[DFT (PBEsol)] MoTi₅Sb₂ (space group P4̄m2): elastic stiffness constant C33 = 266.5 GPa, elastic stiffness constant C44 = 20.86 GPa, Poisson's ratio from the Hill-averaged bulk and shear moduli = 0.385, v_L (polycrystal) = 5.243 km s⁻¹, S-wave velocity of the polycrystalline material = 2.264 km s⁻¹, Debye temperature (elastic) = 297.5 K
[DFT (PBEsol)] PdTa₂ (space group Fmmm): lowest zone-center optical phonon frequency (negative if imaginary) = 87.07 cm-1
[r2SCAN meta-GGA] MgCuAl4 (space group C2/m), on the lattice of MgAgAl4: mean NN distance = 2.824 Å, mean distance between the copper site and the 12 closest atoms = 2.887 Å
[PET-OMAD-S (machine-learned potential)] AuIn2Pd2Sb (space group R-3m) (remark: without LO-TO splitting): highest phonon wavenumber at q = 0 (without LO–TO splitting) = 181 cm-1